First-principles data

mTASK predicts that MnCu14Ge [P4/mmm] has a mean density of states in a window of roughly ±0.4 eV centred on E<sub>F</sub> of 0.272 states/eV per atom, a spin polarisation near the Fermi level of 1.41 % and a maximum spin magnetic moment on a single atom of 4.318 μB.
PBEsol predicts that LaBiAl<sub>2</sub>O<sub>6</sub> [P-3m1] (lattice parameters set to LaYAl<sub>2</sub>O<sub>6</sub> values) has a median optical transition energy of 7.905 eV.
HSE06 predicts that Au5NiSb [P4/mmm] has an elastic stiffness c33 of 141.3 GPa, an elastic stiffness c44 of 35.26 GPa, a ν<sub>VRH</sub> of 0.396 and a polycrystalline longitudinal sound velocity of 3.186 km s⁻¹.
LAK gives WRu<sub>8</sub> [I4/mmm] (remark: doubtful: it includes the strain energy of another functional's geometry) an enthalpy of formation of 0.1 eV per atom.
HSE06 predicts that ordered ScAs<sub>0.5</sub>Sb<sub>0.5</sub> [R-3m] has a computed bandgap energy of 0.0 eV.
v2-sregTM predicts that ordered Sc<sub>0.4</sub>Ga<sub>0.2</sub>Al<sub>0.4</sub>N [I-4m2] has an electron effective mass m* of 0.81 mₑ.
rSCAN predicts that NiPtAl<sub>2</sub> [P4/mmm] (sheared by +4.5% between the [100] and [001] axes) has a mean density of states in a window of roughly ±0.2 eV centred on E<sub>F</sub> of 0.399 states/eV per atom, a ⟨v<sub>F</sub>⟩ of 6.887 10⁵ m/s, a strain energy per atom of 9.085 meV per atom and a shear stress component of 4.900 GPa.
HSE06 predicts that TaNi<sub>6</sub>Cd [P4/mmm] (-1% (001) biaxial strain) has a mean density of states in a window of roughly ±0.2 eV centred on E<sub>F</sub> of 0.307 states/eV per atom.